r²SCAN gives a (110)-oriented surface of tetragonal Au4PdCa5 (P4/mmm) (10.0-Å-thick slab) a mean nearest-neighbor separation of 2.972 angstrom, a film thickness measured between the outermost atomic centers of 7.878 angstrom and a minimum interatomic distance of 2.866 angstrom.
r²SCAN predicts that a (110)-oriented surface of tetragonal Cu2RhMg3 (P4/mmm) (4.4-Å-thick slab) has a mean nearest-neighbor separation of 2.601 angstrom, a film thickness measured between the outermost atomic centers of 3.085 angstrom and a minimum interatomic distance of 2.576 angstrom.
r²SCAN predicts that a (11-20)-oriented surface of rhombohedral SrBaF2 (R-3m) (8.8-Å-thick slab) has a mean nearest-neighbor separation of 2.447 angstrom, a film thickness measured between the outermost atomic centers of 6.769 angstrom and a minimum interatomic distance of 2.360 angstrom.
GGA-PBEsol predicts that a (110) film of MgMnRhPt (about 9 Å thick, with Cd for the outermost Mg) has a mean nearest-neighbor separation of 2.604 angstrom, a thickness between the outermost atoms of 7.329 angstrom and a substituent–host nearest-neighbor distance in the film of 2.732 angstrom.